Calculated properties

compound; symmetry; case; theory; remark; result
the reaction C2H2* → 2 CH* on Rh(111) precovered with 6.0 CO per nm²; -; 1.01 nm² cell; rev-vdW-DF2; this method missed its lab check on clean surfaces' barriers; "ETS − EIS, with the adsorbed reactant as initial state 0.71 eV; ETS − E(separately adsorbed products) 1.06 eV"
bare, unpassivated NiSi(010) (space group No. 62, Pnma setting, b shortest); -; F atom (bonded to Si of the surface) of reacted HF (split into F (on Si) and H (on Si)), coverage 0.89 per nm²; r²SCAN ΔSCF on r²SCAN+rVV10 geometries; "its lab check passed, but had no case like this; the thin slab distorts; the surface is metastable, as it has a lower form; other products may be lower"; F 1s core-level binding energy (CLBE, Fermi-level reference, aligned to one measured peak) 685.06 eV
gas-phase dissociation GeCl2(OEt)⁻ → GeCl(OEt) + Cl⁻; -; -; ωB97M-V//ωB97X-D3(BJ); not checked against measurements; dissociation energy D_0 1.77 eV
Ti₂N (dititanium nitride); P4₂/mnm, tetragonal; Li solute, rich limits set by the pure elements or spontaneous vacancies, ignoring other compounds; optB86b-vdW on r²SCAN geometries; the same calculation in r2SCAN missed its lab check; "activation energy for Ti-vacancy-mediated diffusion at equilibrium under Ti-rich conditions, referenced to the most stable site 5.89 eV; activation energy for Ti-vacancy-mediated diffusion at equilibrium under N-rich conditions, referenced to the most stable site 3.71 eV"
the reaction Ti(CH3NCH2)(N(CH3)2)3* → Ti(N(CH3)2)3* + CH3NCH2* on Al-terminated γ-TiAl(110); -; -; r²SCAN+rVV10//rev-vdW-DF2; "the same calculation in rev-vdW-DF2 missed its lab check; the energy of spin polarization is rev-vdW-DF2's; a lower path, on which other bonds change too, may exist; the slab's lower magnetic state isn't used"; ETS − EIS, with the adsorbed reactant as initial state 0.74 eV
C54 TiGe2; Fddd; with a the shortest axis and c the longest; RPBE; not checked against measurements; "e-ph coupling constant 0.306; electron–phonon transport coupling parameter λtr for current along a 0.308; λtr (∥ b) 0.348; transport electron-phonon coupling constant λtr along c 0.295; Allen-Dynes logarithmic average phonon frequency 19.0 meV"
*CH₃CC + *O → *CH₂CC + *OH on Ni(111); -; -; optB88-vdW//rev-vdW-DF2; not checked against measurements; energy of reaction with all species adsorbed separately 0.43 eV
amorphous HfO₂ with 6.7 OH/nm²; -; N,N-dimethylaniline adsorbed, 1.19 nm² cell, gas at 10 Pa; transition-state theory on optB88-vdW//r²SCAN+rVV10; "not checked against measurements; one patch of a glass that a learned potential made"; log10 of the equilibrium fractional coverage by the intact molecule at 250 °C, ignoring reactions -3.5
removal of one oxygen atom from an isolated BOBr molecule to leave BBr; -; -; CCSD(T)//ωB97X-D3(BJ); not checked against measurements; BDE(0 K) 8.18 eV
gaseous PhSH; -; name: benzenethiol; ωB97X-D3(BJ); -; "R_C–S 1.766 Å; R_S–H 1.340 Å; minimum C-C bond length 1.394 Å; longest bond distance R(C–C) 1.401 Å; R_C–H 1.094 Å"
Al₂O₃ on GaAs(001) with As termination; -; "Al atom (bonded to 3 O at 1.80 to 1.83 Å and 1 As at 2.41 Å; 1.3 Å into the amorphous Al2O3 from the interface) in a stack"; r²SCAN ΔSCF on HSE06 geometries; "atoms' shifts narrowly missed their lab check; one small model of the interface; the frozen core made Al's shifts 12% off in test molecules"; Al 2p binding energy shift relative to the average inside the amorphous Al₂O₃ -0.57 eV
amorphous oxide with a metal composition of In:Ga:Zn = 5:1:3; -; "Zn atom (bonded to 4 O; 3.58 Å from the defect) at an O vacancy (charge 0; the missing O was bonded to 2 In, 1 Ga and 1 Zn; nearest metals Ga at 1.8 Å, In at 2.1 Å, In at 2.1 Å, Zn at 2.5 Å and Ga at 3.5 Å)"; LAK on r²SCAN geometries; "such values missed their lab check; a learned potential made the glass"; ⁶⁷Zn quadrupole coupling constant (C_Q) -25.4 MHz
gas-phase reaction Ti(NMe2)3(OCH2CF3) → Ti(NMe2)3 + OCH2CF3; -; -; a collision-limit estimate on r²SCAN-D4//PBE0-D3(BJ); not checked against measurements; "log10 of an upper bound on the high-pressure rate constant in s⁻¹ at 200 °C -30.1; log10 of an upper bound on the high-pressure rate constant in s⁻¹ at 300 °C -21.3; log10 of an upper bound on the high-pressure rate constant in s⁻¹ at 400 °C -15.2"
LuPd₂Si₂; I4/mmm, tetragonal; r2SCAN structure; LAK; -; Fermi velocity averaged over the Fermi surface 7.18 ×10⁵ m/s
Mn–Lu pair (neutral atoms, isolated); -; lowest electronic state found, relative to the separate atoms; scalar-relativistic LDA; not checked against measurements; "pair interaction energy at an interatomic distance of 1.3 Å 21.31 eV; pair interaction energy at an interatomic distance of 1.4 Å 11.38 eV; pair interaction energy at an interatomic distance of 1.5 Å 5.741 eV; pair interaction energy at an interatomic distance of 1.6 Å 2.208 eV; pair interaction energy at an interatomic distance of 1.8 Å -0.886 eV; pair interaction energy at an interatomic distance of 2 Å -1.814 eV"
ZnInGaO₄ (indium gallium zinc oxide); R3m, rhombohedral; Cd on the In site (CdIn); DFT (r2SCAN); -; Bader charge of the Cd atom in charge state -1 1.30 e
intermediate in the aqueous cleavage of the Si-C bond of Si(CH2SiH3)2(OH)-CH2SiH3 (a cluster model of SiC or SiCO) by F⁻; -; "3 further explicit waters, etchant at 1 mol/L, associative path; at this point: adduct"; B3LYP-D4/C-PCM; -; "Si–C distance to the leaving group 1.904 Å; interatomic distance between Si and F in the new bond 1.804 Å; angle between the newly formed bond and the leaving-group bond 89 degrees"
RuAl (ruthenium aluminide); Pm3̄m, cubic; Pt on the Ru site (PtRu); optB86b-vdW on r²SCAN geometries; not checked against measurements; dissolution energy of Pt with elemental bulk Pt and Ru as reference states -1.38 eV
bare Co(0001); -; "reaction [C6H17N2Si]* + HfCl4 → Cl* + [C6H17N2Si]HfCl3* at a full inhibitor layer of bis(dimethylamino)dimethylsilane (bound by SiMe2(NMe2)2 → SiC6H17N2* + ½ H2; 0.7 per nm²), 1.47 nm² cell, gas at 10 Pa"; transition-state theory on rev-vdW-DF2//r²SCAN+rVV10; "not checked against measurements; from a constrained structure, not a true saddle; with estimated vibrations"; log10 k_fwd (k_fwd in s⁻¹, adsorbed reactant) at 250 °C -2.2
Si (silicon); -; Au–F defect pair (Au_Si–Fᵢ), charge +1, Cs but nearly C3v symmetry, local vibrational mode: the only one found about its light atoms, mainly a stretch of Si-F; DFT (r2SCAN); further local modes may be missing; "fraction of the mode's kinetic energy localized on the defect's F atom 0.62; fractional contribution to the mode kinetic energy from a Si neighbour 1.62 Å away from the F of the defect 0.38; tilt of the defect F atom's oscillation direction away from ⟨111⟩ 0 degrees"
4H-silicon carbide; -; Al on the Si site (AlSi), 4H polytype, charge 0, spin 1/2, on the hexagonal site of Si, about C1 symmetry, nucleus: C with 3 Si at 1.85 to 1.86 Å and 1 Al at 1.99 Å, 3.23 Å from the atom with the most spin; r²SCAN on HSE06 geometries; "the cell is far too small for this state; sensitive to the k-mesh"; net spin within the atom's Voronoi cell 0.060 electrons
gaseous SiFBrI2⁺; -; doublet, cation of: bromofluorodiiodosilane; ωB97X-D3(BJ); -; "vibrational zero-point energy 0.179 eV; ω_min (harmonic) 76 cm-1; max. harmonic vib. freq. 984 cm-1"
single molybdenum adatom on Cu(111) whose surface layer is a quarter Si; -; -; DFT-PBEsol; "the same calculation in r2SCAN+rVV10 missed its lab check on metal adatoms; functionals disagree on its spin; the added element's arrangement is assumed"; Eb of the adatom relative to the free atom (negative = bound) -3.196 eV
hydroxylated α-cristobalite SiO₂(101) with 4.9 single silanols per nm²; -; "reaction O-SiH(NMe2)2* + H → O-SiH(NMe2)(NMeCH2)* + H2 (hydrogen abstraction by a radical; following O-H* + SiH(NMe2)3 → O-SiH(NMe2)2* + HNMe2; the grafted Si is bonded to one O of the surface), 1.63 nm² cell"; r²SCAN+rVV10; -; net charge of the reacting C atom from Bader analysis of the transition state 0.32 e